barium pyroarsenate (Ba$_2$As$_2$O$_7$) (space group P$\bar{1}$, triclinic); DFT (r2SCAN); electron polaron coupling constant α 3.16; electron polaron binding energy 131 meV; electron polaron mass 0.98 m₀; Fröhlich coupling constant α for holes 19.6; mean polar LO phonon energy 40 meV